Simulation summary

β-AgI (P63mc) | r²SCAN | net magnetic moment μ: 0.00 μB per atom
CsGaC9SbTe (Cm) | r2SCAN+rVV10 | net magnetic moment μ: 0.00 μB per atom
Au3 K2 Te3 (P6₃/mcm) | r²SCAN | net magnetic moment μ: 0.00 μB per atom
Cs1 Sc3 Te5 (P2₁/m) | r2SCAN+rVV10 | net magnetic moment μ: 0.00 μB per atom
In15 P16 V1 (I-43m) | r2SCAN+rVV10 (remark: the magnetic order is undecided) | net magnetic moment μ: 0.06 μB per atom
Al2 Se4 Ta1 (P-3m1) | r2SCAN+rVV10 | net magnetic moment μ: 0.00 μB per atom
Ge1 Mg1 O6 Y2 (P2₁/c) | HSE06 | net magnetic moment μ: 0.00 μB per atom
Eu3 H10 Ru2 (P-4m2) | r²SCAN (remark: the magnetic order is undecided) | net magnetic moment μ: 1.38 μB per atom
Ag1 La3 Sb2 Te2 (Cc) | r2SCAN+rVV10 | net magnetic moment μ: 0.00 μB per atom
Mn2 Sb1 (F-43m) | r²SCAN | net magnetic moment μ: 0.32 μB per atom [experimental value: Mn2 Sb1 (tetragonal, P4/nmm): saturation moment per atom = 0.627 μB]
In3AlN4 (Cm) | HSE06 | net magnetic moment μ: 0.00 μB per atom
Ba1 Mn1 O8 P2 (C2/m) | r2SCAN+U | net magnetic moment μ: 0.00 μB per atom
Ag16 Hf1 Mo1 O48 Ta14 (R3) | r2SCANh | net magnetic moment μ: 0.00 μB per atom
Br1 F1 Ga2 La5 Ni2 Pt1 Si3 (P3m1) | r2SCAN+rVV10 (remark: the magnetic order is undecided) | net magnetic moment μ: 0.04 μB per atom
S4 Si2 Te3 Zr2 (P-1) | r2SCAN+rVV10 | net magnetic moment μ: 0.00 μB per atom
Ni2 Sc3 Zn1 (Fd-3m) | r²SCAN | net magnetic moment μ: 0.00 μB per atom
Ba31 N1 O31 Tm1 (C2/m) | r2SCAN0 (remark: 4f moments left out) | net magnetic moment μ: 0.00 μB per atom
rock-salt SrSe (Fm-3m) | r2SCAN+rVV10 | net magnetic moment μ: 0.00 μB per atom
Fe1 Mn1 O24 P6 Rh1 Sb2 (R3) | r2SCAN+U | net magnetic moment μ: 0.00 μB per atom
Ag1 Au1 Li2 O2 (Fmmm) | HSEsol | net magnetic moment μ: 0.00 μB per atom
Ga2Ti2Sn2O9 (Pbam) | r²SCAN | net magnetic moment μ: 0.00 μB per atom
O8 Ru3 Sr2 (C2/m) | r²SCAN | net magnetic moment μ: 0.00 μB per atom
antiperovskite Sr3PbO (Pm-3m) | r²SCAN | net magnetic moment μ: 0.00 μB per atom
Ni3GaSi5 (C2/c) | r²SCAN | net magnetic moment μ: 0.00 μB per atom
Bi2 Cd1 O4 (P4₂/mbc) | r2SCAN+rVV10 | net magnetic moment μ: 0.00 μB per atom
cubic pyrochlore Ca₂Ta₂O₇ | HSE06 | net magnetic moment μ: 0.00 μB per atom
O6 Sc2 W1 (P2₁2₁2₁) | r²SCAN | net magnetic moment μ: 0.00 μB per atom
Bi1 Cu2 Sb1 Se4 (Pmn2₁) | r2SCAN+D4 | net magnetic moment μ: 0.00 μB per atom
LiMgZn2AlSe5 (P3m1) | r²SCAN | net magnetic moment μ: 0.00 μB per atom
Ge1 N4 P2 (Pna2₁) | r2SCAN+rVV10 | net magnetic moment μ: 0.00 μB per atom
Al1 Ba2 La1 O5 (Fmmm) | r2SCAN+rVV10 | net magnetic moment μ: 0.00 μB per atom
Al3 Cr1 Mo1 Si1 (P4mm) | r²SCAN | net magnetic moment μ: 0.00 μB per atom